amorphous InGaZnO4 (cooled at 270 K/ps), O atom (bonded to 2 In and 1 Ga; 3.69 Å from the defect) at interstitial H (charge -1; as a hydroxyl; nearest metals Ga at 2.5 Å, Zn at 2.6 Å, Zn at 2.7 Å, In at 2.7 Å and Zn at 2.8 Å) | r2SCAN meta-GGA (remark: such values missed their lab check; a learned potential made the glass; it may ionize in a larger cell; metals trap two of the electrons, and in HSE06 such forms are almost never as stable as charge +1; includes a lasting rearrangement of the glass) | quadrupole coupling C_Q of ¹⁷O: 3.91 MHz | field-gradient asymmetry η: 0.66